Calculated properties

According to r2SCAN, ZrCeSrBaO6 (space group P-1) has a mean Bader basin volume (Ba) of 22.7 Å³, a mean Bader basin volume (Sr) of 17.6 Å³, a mean Bader basin volume (Ce) of 15.3 Å³, a mean Bader basin volume (Zr) of 10.1 Å³ and a mean Bader basin volume (O) of 14.9 Å³.

According to r²SCAN+rVV10, BiTl3Sb2Te6 (space group C2/m) has an energy above hull of 1 meV/atom, a cohesive energy of 2.80 eV/atom, a density of 7.51 g/cm³ and a formation energy with spin-orbit coupling of -0.229 eV/atom.

At the r2SCAN level, LiCmOSe (space group P4/nmm) shows a formation energy of -2.53 eV per atom.

At the HSE06 level, C12H16Cu2N8 (space group Fdd2) shows a calculated band gap of 4.26 eV.